DFT results

| Formula | Case | Method | Remark | Ground-state IAO charge of In [e] |
|---|---|---|---|---|
| all-amorphous HfO2-on-InGa3Zn2O8 stack | In atom (bonded to 7 O at 2.14 to 2.50 Å; 3.0 Å from the defect's centre; 1.7 Å into the amorphous InGa3Zn2O8 from the interface) at a Ga vacancy with added 3 H (charge 0; 2.5 Å into the amorphous InGa3Zn2O8 from the interface) in a stack | HSE | one small model of the interface | 1.19 |